Compound  Space group  System  Theory  Remark  Result  measured
ordered Ga0.5Al0.5P0.5Sb0.5  No. 160  (11-20) slab, t_film = 8.2 Å  DFT (PBEsol)  -  E_surf 0.6 J/m^2  -
Li2MnFeAs2O8  No. 26  -  r2SCAN meta-GGA  not the ground state  cell volume per atom 11 Å^3/atom  -
ordered Sc0.5Ga0.5N  No. 166  (11-20) slab, t_film = 9.3 Å  PET-OMAD-S (machine-learned potential)  -  E_surf 2.2 J/m^2  -
NaAg2  No. 227  neutral vacant Na site (Va_Na), simulation box of 24 atoms  PBE+D3(BJ)  -  electronic DOS in a window of about ±0.4 eV centered on the Fermi energy 0.286 states/eV per atom  -
hcp Ni  P63/mmc  (10-10) surface, 17.2 Å film  EAM (force field)  -  E_surf 1.7 J/m^2  Ni (Fm-3m): mean surface energy = 2.28 J/m² (solid-vapor surface)
InN  No. 216  (110) slab, t_film = 7.1 Å  DFT (PBE)  -  CBM depth below vacuum 4.6 eV  InN (P63mc): electron affinity = 5.8 eV
ordered Ga0.25Al0.75P  No. 1  neutral vacant P site (Va_P) (site 2 of 4), simulation box of 32 atoms  r2SCAN meta-GGA  -  average outward displacement of the defect's nearest neighbors -0.189 angstrom; maximum atomic displacement in the host lattice 0.261 angstrom  -
GaAl2N3  P3m1  neutral N vacancy (site 1 of 6), 48-atom cell, from the pure elements  DFT (PBE)  -  E_form 3.6 eV  -